First-principles data

We ran GGA-PBEsol on Ga2AlN3 in No. 36 (+3.6% [010] uniaxial strain) and found that its V/N is 11 Å^3/atom.

We ran WC on V2S5 in No. 65 and found that its magnetic moment is 0.1 μ_B/atom.